First-principles data

With transition-state theory on HSE06-D3(BJ)//r²SCAN+rVV10, we obtain for the etch step (*O)SiF3 + Cl2(g) → *OCl + SiClF3(g) (Cl2 breaking the last Si-O back bond; once the site has reacted with 1 HF) on a-SiO2 with an areal fluorine density of 4.1×10¹⁴ cm⁻² (at a site where one Si atom starts bonded to F at 1.56, F at 1.56, F at 1.57, O at 1.60 Å, 1.45 nm² cell) (remark: r2SCAN+rVV10 missed its lab check on barriers; a lower path may exist; one patch of a glass that a learned potential made; one site of one small amorphous model; the surface is metastable, as it has a lower form) a log10 of the rate of crossing the barrier in s⁻¹ (from the gas at 1 Torr, per free site, 25 °C) of -53.9, a log10 of the rate of crossing the barrier in s⁻¹ (from the gas at 1 Torr, per free site, 250 °C) of -29.8, a log10 of the rate of crossing the barrier in s⁻¹ (from the gas at 1 Torr, per free site, 600 °C) of -16.9, a log10 of the rate constant of crossing the barrier in s⁻¹ (from the adsorbed state, 25 °C) of -47.3 and a log10 of the rate constant of crossing the barrier in s⁻¹ (from the adsorbed state, 250 °C) of -22.1.